{"compound": "GaNiTi₄N₂", "space_group": "P6̄m2, hexagonal", "method": "PET-OMat-S (machine-learned potential)", "lowest optical phonon frequency at Γ (imaginary shown as negative) [cm-1]": 82.58}
{"compound": "Mn3Ru2CoAs3", "space_group": "Amm2", "method": "PBEsol", "lowest optical phonon frequency at Γ (imaginary shown as negative) [cm-1]": 91.68}
{"compound": "HgSnS₂", "space_group": "R3̄m, rhombohedral", "method": "PBEsol", "lowest optical phonon frequency at Γ (imaginary shown as negative) [cm-1]": 20.54}
{"compound": "ordered AlAs₀.₄Sb₀.₆", "space_group": "Cm, monoclinic", "method": "PBEsol", "lowest optical phonon frequency at Γ (imaginary shown as negative) [cm-1]": 56.50}
{"compound": "HfLaGe₃", "space_group": "P6₃/mmc, hexagonal", "method": "PBEsol", "lowest optical phonon frequency at Γ (imaginary shown as negative) [cm-1]": 77.04}
{"compound": "Zn₂AgBa", "space_group": "R3̄m, rhombohedral", "method": "PBEsol", "lowest optical phonon frequency at Γ (imaginary shown as negative) [cm-1]": 50.30}
{"compound": "stannite Cu2HgGeTe4", "space_group": "I-42m", "method": "SevenNet-l3i5 (machine-learned potential)", "lowest optical phonon frequency at Γ (imaginary shown as negative) [cm-1]": 35.01}
{"compound": "Ti₂ZrHfAs₂", "space_group": "I4mm, tetragonal", "method": "PET-OMAD-S (machine-learned potential)", "lowest optical phonon frequency at Γ (imaginary shown as negative) [cm-1]": 92.71}
{"compound": "AlZnCa", "space_group": "Imm2, orthorhombic", "method": "SevenNet-l3i5 (machine-learned potential)", "lowest optical phonon frequency at Γ (imaginary shown as negative) [cm-1]": 76.20}
{"compound": "PdTi₅", "space_group": "P4/mmm, tetragonal", "method": "PET-OMat-S (machine-learned potential)", "lowest optical phonon frequency at Γ (imaginary shown as negative) [cm-1]": 85.20}
{"compound": "Ga₃Ni₄Mg", "space_group": "R3̄m, rhombohedral", "method": "PBEsol", "lowest optical phonon frequency at Γ (imaginary shown as negative) [cm-1]": 72.27}
{"compound": "Ni₅Ti", "space_group": "Cmmm, orthorhombic", "method": "PBEsol", "lowest optical phonon frequency at Γ (imaginary shown as negative) [cm-1]": 185.8}
{"compound": "PdRh₂Ru", "space_group": "R3̄m, rhombohedral", "method": "MACE-MPA-0 (machine-learned potential)", "lowest optical phonon frequency at Γ (imaginary shown as negative) [cm-1]": 79.41}
{"compound": "Sn₂Cu₃Ni₆Sb", "space_group": "P3̄m1, trigonal", "method": "PET-OMat-S (machine-learned potential)", "lowest optical phonon frequency at Γ (imaginary shown as negative) [cm-1]": 45.49}
{"compound": "Cu₄Pd₇Ti", "space_group": "P3̄m1, trigonal", "method": "PBEsol", "lowest optical phonon frequency at Γ (imaginary shown as negative) [cm-1]": 51.27}
{"compound": "GaRh₃", "space_group": "Pmmn, orthorhombic", "method": "PBEsol", "lowest optical phonon frequency at Γ (imaginary shown as negative) [cm-1]": 97.30}
{"compound": "Ag5Cu3", "space_group": "C2/m", "method": "SevenNet-l3i5 (machine-learned potential)", "lowest optical phonon frequency at Γ (imaginary shown as negative) [cm-1]": 40.31}
{"compound": "Ni2AgSn4", "space_group": "R-3m", "method": "PBEsol", "lowest optical phonon frequency at Γ (imaginary shown as negative) [cm-1]": 65.12}
{"compound": "Ag₂YBa", "space_group": "P4/mmm, tetragonal", "method": "PET-OMAD-S (machine-learned potential)", "lowest optical phonon frequency at Γ (imaginary shown as negative) [cm-1]": 50.47}
{"compound": "CaNaP", "space_group": "F4̄3m, cubic", "method": "PET-OMat-S (machine-learned potential)", "lowest optical phonon frequency at Γ (imaginary shown as negative) [cm-1]": 194.1}
{"compound": "Pt₂RhRu₅", "space_group": "P3m1, trigonal", "method": "PET-OMAD-S (machine-learned potential)", "lowest optical phonon frequency at Γ (imaginary shown as negative) [cm-1]": 39.12}
{"compound": "Li4BaBi2", "space_group": "R-3m", "method": "PBEsol", "lowest optical phonon frequency at Γ (imaginary shown as negative) [cm-1]": 45.05}
{"compound": "ordered AlAs₀.₂Sb₀.₈", "space_group": "Imm2, orthorhombic", "method": "MACE-MPA-0 (machine-learned potential)", "lowest optical phonon frequency at Γ (imaginary shown as negative) [cm-1]": 53.41}
{"compound": "In4Ga2Te3Se3", "space_group": "Cm", "method": "PET-OMat-S+D3(BJ) (machine-learned potential)", "lowest optical phonon frequency at Γ (imaginary shown as negative) [cm-1]": 33.22}
{"compound": "GaBiO₃", "space_group": "Pmc2₁, orthorhombic", "method": "PBEsol", "lowest optical phonon frequency at Γ (imaginary shown as negative) [cm-1]": 44.20}
{"compound": "SrZn2P2", "space_group": "I4/mmm", "method": "PBEsol", "lowest optical phonon frequency at Γ (imaginary shown as negative) [cm-1]": 71.79}
{"compound": "WFe₅Si₄", "space_group": "P4/mmm, tetragonal", "method": "MACE-MPA-0 (machine-learned potential)", "lowest optical phonon frequency at Γ (imaginary shown as negative) [cm-1]": 69.71}
{"compound": "Pd₂Pt₈Rh", "space_group": "C2/m, monoclinic", "method": "PBEsol", "lowest optical phonon frequency at Γ (imaginary shown as negative) [cm-1]": 81.86}
{"compound": "Co₂CaSi₂N", "space_group": "I4/mmm, tetragonal", "method": "PET-OMat-S (machine-learned potential)", "lowest optical phonon frequency at Γ (imaginary shown as negative) [cm-1]": 145.8}
{"compound": "SbVO4", "space_group": "P21/c", "method": "r2SCAN", "remark": "not the ground state", "lowest optical phonon frequency at Γ (imaginary shown as negative) [cm-1]": 136.0}
{"compound": "Ga₂CuBa", "space_group": "Cmcm, orthorhombic", "method": "r2SCAN", "lowest optical phonon frequency at Γ (imaginary shown as negative) [cm-1]": 53.51}
{"compound": "Cu₃GeO₄", "space_group": "Pmn2₁, orthorhombic", "method": "PBEsol", "lowest optical phonon frequency at Γ (imaginary shown as negative) [cm-1]": 49.04}